Calculated properties

formula & space group & case & functional & conduction band minimum below the vacuum level [eV] \\
\hline
BeCdSi2P4 & I-4, tetragonal & (001) slab, outermost layer half a layer of P, subsurface BeSi, from the bulk band edges & DFT-r2SCAN & 4.48 \\